DFT results

In<sub>3</sub>As<sub>2</sub>Sb (space group No. 31) by DFT-HSE06 => calculated energy band gap 0.00 eV
HfNb<sub>3</sub>Ta<sub>4</sub>Ge<sub>4</sub> (space group No. 38) by rev-vdW-DF2 (remark: doubtful: it includes the strain energy of another functional's geometry) => enthalpy of mixing ΔH<sub>mix</sub> from the I4/mmm end members HfTaGe and NbTaGe -6.670 meV atom⁻¹